Calculated properties

## Ge2Si5C [I-4], (100) surface, 13.2 Å film
SCAN results
calculated smallest valence-to-conduction band gap at the same k-point: 0.580 eV

## WC-type NbN
LDA results
a: 2.919 Å
c-axis lattice parameter: 2.840 Å
experimental value: a = 2.95 Å (WC type, Nb-rich limit of homogeneity range)

## (100) C1 Ge1 Si2 surface [P-4m2], 15.6 Å thick film
GGA-PBEsol results
surface energy per unit area: 0.53 J m⁻²

## (100) Bi1 K1 Mg1 surface [P4/nmm], 12.2 Å thick film
LAK results
electron affinity: 3.04 eV

## ZrSnS4 [Imma]
GGA-PBE results
conduction-band effective mass: 0.50 mₑ

## Ge3 N4 [I-43d], neutral Li interstitial, simulation box of 28 atoms
LAK results
calculated largest energy gap near the Fermi level: 2.648 eV
calculated ε(lowest unoccupied) − ε(highest occupied): 0.000 eV

## TiPtSi2 [Pmn21], (100) surface, 5.3 Å film
GGA-PBEsol results
surface energy per unit area: 1.94 J m⁻²

## (100) ordered GaP0.5Sb0.5 surface [Pmn2_1], 8.3 Å thick film
GGA-PBE results
average nearest-neighbor distance: 2.432 Å
film thickness t from the outermost nuclear positions: 7.112 Å
shortest nearest-neighbor distance: 2.325 Å

## (001) rock-salt SnSb surface, 6.2 Å thick film
GGA-PBE results
average nearest-neighbor distance: 2.951 Å
film thickness t from the outermost nuclear positions: 3.618 Å
shortest nearest-neighbor distance: 2.951 Å

## α-Ga2O3 [R-3c], (0001) surface, 11.2 Å film
GGA-PBEsol results
E_vac − E_VBM: 6.89 eV

## Cd3 Se1 Te2 [P31m]
PBE+D3(BJ) results
cell volume per atom: 32.8 Å³/atom

## Al2 Ga1 In1 O6 [R3], neutral Al-on-In antisite defect, vs. pure elements, 40 atoms/cell
r2SCAN+rVV10 results
remark: doubtful: it includes the strain energy of another functional's geometry
defect formation enthalpy ΔHf: -3.28 eV